formula, space group, system, method, remark, result
RhNiPt2Al4, Imm2, -, PBEsol, -, bulk modulus 195 GPa
Hf4Fe3Pt, P4/mmm, -, MACE-MPA-0 (machine-learned potential), -, bulk modulus 134 GPa
rambergite (manganese sulfide), -, pressurized to 3 GPa, PBEsol, not the ground state, net moment 2.33 μB per atom
Cs2NaGaBr6, Fm-3m, -, BEEF-vdW, -, volume 35.4 Å³ per atom
Bi2SbS4, Imma, -, MS-PBEl, doubtful: it includes the strain energy of another functional's geometry, energy of formation -0.12 eV per atom
YScCu2O4, P-3m1, -2.4% biaxial strain parallel to (0001), r2SCAN, -, lattice constant a 3.302 Å; lattice constant c 11.55 Å; density 4.945 g/cm³; mean distance to the nearest neighbour 1.914 Å; shortest distance from Y to its first shell of neighbours 2.222 Å; longest distance from Y to its first shell of neighbours 2.222 Å
Hf5C4O, R-3m, -, PBEsol, -, bulk modulus 236 GPa
RhCuF6, Cm, -, rVV10, doubtful, density of states within about 0.4 eV of the Fermi level 0.580 states/eV per atom; spin polarisation near the Fermi level -40.63 %; largest spin moment on one atom 0.885 μB; energy relative to the C2/m order with 100% unlike pairs 21.90 meV/atom
Ta2Co3Cu, R-3m, -, PET-OMat-S (machine-learned potential), -, volume 12.9 Å³ per atom
Ga2AlAs3, Cmc2_1, Cmc21 atomic arrangement with 56% mixed pairs, HSE06, -, density 4.734 g/cm³; mean distance to the nearest neighbour 2.454 Å; lattice constant a 4.006 Å; lattice constant b 20.80 Å; lattice constant c 6.589 Å
MnNi6Zn, P-6m2, -1.2% uniaxial strain parallel to [1-100], r2SCAN, doubtful, energy relative to the unstrained cell 1.180 meV/atom
WRhNi2, P4/mmm, -, HSE06, without LO-TO splitting, top optical phonon 239 cm⁻¹